Computed values

* orthorhombic OTi2Zn (space group Cmcm): r2SCAN nearest neighbours (Ti–O) 2.05 Å, nearest neighbours (Zn–Zn) 2.45 Å
* orthorhombic I3MgRb (space group Pnma): r2SCAN+rVV10 nearest neighbours (Mg–I) 2.82 Å, nearest neighbours (Rb–I) 3.66 Å